Simulation summary

H at an interstitial site in low-density amorphous InGaZnO4, ρ = 5.53 g cm⁻³, mean across samples by DD-PBE0 + transition-state theory with r2SCAN prefactors (remark: a learned potential made the glass; the activation energy is too high, to judge by measurements) -> E_a of defect diffusion in charge state +1, 100–400 °C 1.31 eV
adatom of Cl on free-standing puckered monolayer GeS by r2SCAN+rVV10+SOC (remark: such values missed their lab check) -> charge-state transition level (+/−) referenced to the VBM 0.76 eV, charge-state transition level (+/−) under the CBM 1.19 eV, ε(+1/-1) vs. vacuum -4.57 eV
near-interfacial nitrogen vacancy in the Si2N2O/Si(001) system, 0.7 Å deep in the a-Si2N2O layer measured from interface 2, bonded to 3 Si by TASK (remark: one site in one model; shallow levels aren't counted; the defect moves or rebonds away from this site) -> q(E_F = E_VBM), Si 1 e, stable charge state with the Fermi level at the conduction band minimum of Si -1 e
diamond cubic Si (Fd-3m, #227), substitutional iridium impurity by HSE -> closest iridium–silicon distance, charge state +1 2.34 Å, distance of the Ir atom from the lattice site, charge +1 0.05 Å, closest iridium–silicon distance, charge state 0 2.32 Å, distance of the Ir atom from the lattice site, charge 0 0.09 Å